DFT results

We ran r2SCAN with HSE06's shift on amorphous In0.54Ga0.3Al0.16O1.5 (remark: a learned potential made the glass) and found that its index of refraction at 633 nm is 2.004.
When amorphous SnO2-Ga2O3-Al2O3 (13.9 mol% Ga2O3 and 12.7 mol% Al2O3, balance SnO2) is calculated with r2SCAN with HSE06's shift (remark: a learned potential made the glass), the index of refraction at 633 nm is 1.975.
When amorphous In2O3-SnO2-Al2O3 (30.5 mol% SnO2 and 9.3 mol% Al2O3, balance In2O3) is calculated with r2SCAN with HSE06's shift (remark: a learned potential made the glass), the index of refraction at 633 nm is 2.078.
We ran r2SCAN with HSE06's shift on amorphous Ga37Zn33In30 oxide (remark: a learned potential made the glass) and found that its index of refraction at 633 nm is 2.011.
When amorphous Zn0.64In0.36O1.18 is calculated with r2SCAN with HSE06's shift (remark: a learned potential made the glass), the index of refraction at 633 nm is 2.173.
We ran r2SCAN with HSE06's shift on amorphous SiO2-La2O3-B2O3 (20.5 mol% La2O3 and 7.7 mol% B2O3, balance SiO2) (remark: a learned potential made the glass) and found that its index of refraction at 633 nm is 1.712.
We ran r2SCAN with HSE06's shift on amorphous SnO2-ZnO-Al2O3-ZrO2 (28.4 mol% ZnO, 13.6 mol% Al2O3 and 13.6 mol% ZrO2, balance SnO2) (remark: a learned potential made the glass) and found that its index of refraction at 633 nm is 1.973.
We ran r2SCAN with HSE06's shift on amorphous H0.28Si0.27N0.25C0.2 (2.561 g/cm3) (remark: a learned potential made the glass; this method failed a lab check: refractive index) and found that its index of refraction at 633 nm is 2.155.
When amorphous Si43N27C21H9 at 2.429 g/cm³ is calculated with r2SCAN with HSE06's shift (remark: a learned potential made the glass; this method failed a lab check: refractive index), the index of refraction at 633 nm is 2.300.
When amorphous Al2O3-ZnO-In2O3 (25.9 mol% Al2O3 and 22.2 mol% In2O3, balance ZnO) is calculated with r2SCAN with HSE06's shift (remark: a learned potential made the glass), the index of refraction at 633 nm is 1.907.
When amorphous In0.94Si0.06O1.53 is calculated with r2SCAN with HSE06's shift (remark: a learned potential made the glass), the index of refraction at 633 nm is 2.112.
When amorphous Ga0.64In0.29Sn0.07O1.535 is calculated with r2SCAN with HSE06's shift (remark: a learned potential made the glass), the index of refraction at 633 nm is 1.973.